{"formula": "WPd₆Zn", "sg": "P4/mmm", "case": "neutral Zn vacancy defect, 32-atom cell", "xc": "r²SCAN+D3(BJ)-ATM", "density of states within about 0.4 eV of the Fermi level [states/eV per atom]": 0.469}
{"formula": "HfZrTaTe₂Se₄", "sg": "Cm", "xc": "rVV10", "density of states within about 0.4 eV of the Fermi level [states/eV per atom]": 0.453, "energy of mixing from HfZrTaTe6 and HfZrTaSe6 in the Cm structure [meV/atom]": 14.86}
{"formula": "Ti4SiN3", "sg": "P63/mmc", "case": "Sn substituting for Si, 16.7% Sn", "xc": "SOGGA", "density of states within about 0.4 eV of the Fermi level [states/eV per atom]": 0.451}
{"formula": "Ti₂ZnN MAX phase", "case": "Bi atom occupying a Ti lattice site, 6.25% Bi", "xc": "DFT-r2SCAN", "density of states within about 0.4 eV of the Fermi level [states/eV per atom]": 0.448}
{"formula": "Ir₃Pt", "sg": "I4/mmm", "xc": "MS-B86bl", "density of states within about 0.4 eV of the Fermi level [states/eV per atom]": 1.092}
{"formula": "Hf3NbCo8", "sg": "R3m", "xc": "DFT-PBEsol", "density of states within about 0.4 eV of the Fermi level [states/eV per atom]": 1.312, "spin polarisation near the Fermi level [%]": -10.47, "largest spin moment on one atom [μB]": 0.304}
{"formula": "ordered W₀.₁₂₅Mo₀.₈₇₅", "sg": "P4/mmm", "case": "neutral Mo-on-W antisite, 32-atom cell", "xc": "DFT-HSE06", "density of states within about 0.4 eV of the Fermi level [states/eV per atom]": 0.457}
{"formula": "Co₃Ni₃Cu", "sg": "P6₃/m", "xc": "DFT-PBEsol", "density of states within about 0.4 eV of the Fermi level [states/eV per atom]": 1.145, "spin polarisation near the Fermi level [%]": -68.43, "shear modulus (Hill average) [GPa]": 91.28, "Young's modulus (Hill average) [GPa]": 241.2, "elastic constant C11 [GPa]": 362.8, "elastic constant C12 [GPa]": 178.0}
{"formula": "Zr₄MoIn₃", "sg": "P4/mmm", "case": "neutral In vacancy defect (13-fold site), 32-atom cell", "xc": "DFT-PBEsol", "density of states within about 0.4 eV of the Fermi level [states/eV per atom]": 0.663}
{"formula": "Sr₂Cu₃O₅", "sg": "Cmmm", "case": "As atom occupying a Cu lattice site (site 1 of 2), 1 in 12", "xc": "DFT-PBEsol", "density of states within about 0.4 eV of the Fermi level [states/eV per atom]": 0.220}
{"formula": "Zr₃AlC₂ MAX phase", "sg": "P6₃/mmc", "case": "Sb atom occupying a Zr lattice site (6-fold site), 1 in 18", "xc": "DFT (LDA)", "density of states within about 0.4 eV of the Fermi level [states/eV per atom]": 0.367}
{"formula": "YAlC", "sg": "Cmcm", "case": "Zn atom occupying an Al lattice site, 1 in 12", "xc": "r²SCAN+SOC", "density of states within about 0.4 eV of the Fermi level [states/eV per atom]": 0.127}
{"formula": "TaPtCu4", "sg": "F-43m", "xc": "PBEsol+SOC", "remark": "doubtful: the average over energy may be far from the value at the Fermi level itself, and can even change the other way", "density of states within about 0.4 eV of the Fermi level [states/eV per atom]": 0.444}
{"formula": "NiZn₂O₄", "sg": "Imma", "case": "Cu atom occupying a Zn lattice site (6-fold site), 1 in 8", "xc": "DFT (LDA)", "density of states within about 0.4 eV of the Fermi level [states/eV per atom]": 0.416}
{"formula": "BaCa₂LaNi", "sg": "P4/mmm", "case": "neutral Ni vacancy defect, 30-atom cell", "xc": "DFT-PBEsol", "density of states within about 0.4 eV of the Fermi level [states/eV per atom]": 1.054}
{"formula": "AlB2-type NbB2", "sg": "P6/mmm", "case": "Ru substituting for Nb, 12.5% Ru", "xc": "DFT-PBEsol", "density of states within about 0.4 eV of the Fermi level [states/eV per atom]": 0.331}
{"formula": "MnAl", "sg": "P4/mmm", "case": "Ga atom occupying an Al lattice site, 25% Ga", "xc": "DFT-HSE06", "density of states within about 0.4 eV of the Fermi level [states/eV per atom]": 0.405, "spin polarisation near the Fermi level [%]": -38.21, "net spin moment of the cell [μB]": 14.9, "largest spin moment on one atom [μB]": 3.984}
{"formula": "Y₂Pd₃CuGa₄", "sg": "P-4m2", "case": "neutral Y-on-Pd antisite (4-fold site), 30-atom cell", "xc": "DFT-PBEsol", "density of states within about 0.4 eV of the Fermi level [states/eV per atom]": 0.533}
{"formula": "Zr₂Ta₃Si₄", "sg": "P2₁/c", "case": "neutral Si vacancy defect (next to 1 Si, 5 Ta and 3 Zr), 36-atom cell", "xc": "DFT-PBEsol", "density of states within about 0.4 eV of the Fermi level [states/eV per atom]": 0.329}
{"formula": "Y₅Ir₃", "sg": "P6₃/mcm", "case": "Hf atom occupying an Y lattice site (14-fold site), 1 in 20", "xc": "r²SCAN+rVV10", "density of states within about 0.4 eV of the Fermi level [states/eV per atom]": 0.694}
{"formula": "Zr₂Al₃", "sg": "Fdd2", "case": "Sn atom occupying an Al lattice site (10-fold site), 1 in 18", "xc": "DFT-PBEsol", "density of states within about 0.4 eV of the Fermi level [states/eV per atom]": 0.537}
{"formula": "ordered Sn₀.₆Ge₀.₄", "sg": "Imm2", "xc": "N12", "density of states within about 0.4 eV of the Fermi level [states/eV per atom]": 0.107}
{"formula": "TiV₂Co₉", "sg": "P4/mmm", "xc": "DFT-PBEsol", "density of states within about 0.4 eV of the Fermi level [states/eV per atom]": 1.126}
{"formula": "ScHfTi₂Sb₂", "sg": "I4mm", "case": "Ta atom occupying a Ti lattice site, 1 in 10", "xc": "DFT-HSE06", "density of states within about 0.4 eV of the Fermi level [states/eV per atom]": 0.563}
{"formula": "TiNbCSn", "sg": "P-3m1", "xc": "DFT (LDA)", "density of states within about 0.4 eV of the Fermi level [states/eV per atom]": 0.517}
{"formula": "Hf₃TiS₂Se₄Te₂", "sg": "Cm", "xc": "rev-vdW-DF2", "density of states within about 0.4 eV of the Fermi level [states/eV per atom]": 0.273, "energy of mixing from Hf2SSe2Te and Ti2SSe2Te in the Pm structure [meV/atom]": 15.56}
{"formula": "Y5Ga4", "sg": "C2/m", "xc": "DFT-r2SCAN", "density of states within about 0.4 eV of the Fermi level [states/eV per atom]": 0.696}
{"formula": "Zr2InSn", "sg": "P4/mmm", "case": "Cd substituting for In, 1 in 8", "xc": "DFT-PBEsol", "density of states within about 0.4 eV of the Fermi level [states/eV per atom]": 0.577}
{"formula": "Ti₁₀Sn₇", "sg": "P-31m", "xc": "r²SCAN+SOC", "density of states within about 0.4 eV of the Fermi level [states/eV per atom]": 0.817}
{"formula": "Ca₂Ag₃AlSn₄", "sg": "C222", "case": "Pb atom occupying a Sn lattice site (site 3 of 3), 1 in 12", "xc": "TM", "density of states within about 0.4 eV of the Fermi level [states/eV per atom]": 0.229}
{"formula": "gamma-CuTi-type TiAg", "case": "Fe atom occupying an Ag lattice site, 1 in 16", "xc": "r²SCAN+rVV10", "density of states within about 0.4 eV of the Fermi level [states/eV per atom]": 0.521, "spin polarisation near the Fermi level [%]": -9.35, "net spin moment of the cell [μB]": 2.239, "largest spin moment on one atom [μB]": 2.951}
{"formula": "CaPdPtGe₂", "sg": "I-4m2", "case": "Au atom occupying a Pd lattice site, 1 in 5", "xc": "TASK", "density of states within about 0.4 eV of the Fermi level [states/eV per atom]": 0.387}